Ga5N2PSbAs (space group Cm)
functional: PET-MAD-S 1.6 (machine-learned potential)
formation energy: -0.19 eV/atom

trigonal SiRu₂O₆ (space group #162)
functional: SevenNet-l3i5 (machine-learned potential)
formation energy: -1.41 eV/atom

rhombohedral ordered In₀.₅Ga₂.₅BP₄ (space group #160)
functional: DFT-LDA
remark: doubtful: it includes the strain energy of another functional's geometry
formation energy: -0.19 eV/atom

hexagonal Hf₄AlSnC₂ (space group #187)
functional: HSE06 hybrid DFT
remark: doubtful: it includes the strain energy of another functional's geometry
formation energy: -0.82 eV/atom

monoclinic Zr₂RhGe (space group #11)
functional: SevenNet-0 (machine-learned potential)
formation energy: -0.82 eV/atom

trigonal PdCd₂ (space group #164)
functional: revTPSS
remark: doubtful: it includes the strain energy of another functional's geometry
formation energy: -0.17 eV/atom

CrNiP (space group P-62m)
functional: HSE06 hybrid DFT
formation energy: -0.64 eV/atom

hexagonal Cu₃C (space group #182)
functional: MACE-MPA-0 (machine-learned potential)
formation energy: 0.53 eV/atom

tetragonal WRh (space group #123)
functional: GGA-PBEsol
formation energy: -0.19 eV/atom

RhIn2 (space group Fm-3m)
functional: BEEF-vdW
formation energy: -0.26 eV/atom

Hf3Ru2Au (space group P4/mmm)
functional: MACE-MPA-0 (machine-learned potential)
formation energy: -0.66 eV/atom

tetragonal ZrSnO₄ (space group #119)
functional: r2SCAN meta-GGA
formation energy: -2.77 eV/atom

orthorhombic ordered HgSe₀.₂Te₀.₈ (space group #44)
functional: vdW-DF-cx
formation energy: -0.07 eV/atom

hexagonal Ta₂BP (space group #194)
functional: GGA-PBEsol
formation energy: -0.91 eV/atom

rhombohedral ordered Mg₀.₅Cd₀.₅CN₂ (space group #166), superlattice with a 2 + 2 repeat
functional: vdW-DF
formation energy: -0.48 eV/atom

tetragonal Cd₂AsI (space group #122)
functional: AM05
formation energy: -0.29 eV/atom